Computed values

compound  symmetry  case  functional  remark  total spin magnetic moment of the cell [Bohr magnetons]  highest spin moment of any atom [Bohr magnetons]
In<sub>3</sub>AlP<sub>3</sub>As  R3m, No. 160  neutral V<sub>P</sub> center (site 5 of 6), cell size N<sub>atoms</sub> = 48  DFT (r2SCAN)  doubtful: the moment doesn't fit the electron count, so bands are partly filled on this k-mesh  0.875  0.157
K<sub>2</sub>Ag<sub>2</sub>ZrTe<sub>4</sub>  C222, No. 21  substitutional vanadium on the zirconium site, 1 of 4 replaced  DD-RSH-CAM  -  1  1.857
β-GaS  P63/mmc  Re substituting for Ga, 1 in 16  DFT (LDA)  doubtful  0.373  0.233
NiRe<sub>2</sub>O<sub>8</sub>  P-3m1, No. 164  W<sub>Re</sub> center, 1 of 6 replaced  rVV10  doubtful: the cell isn't fully relaxed  7  1.728